Computed values

Q: What does r²SCAN+rVV10 give for Ba2HgSbO6 [Fm-3m, cubic]?
A: The magnetic moment is 0.0 μB per atom.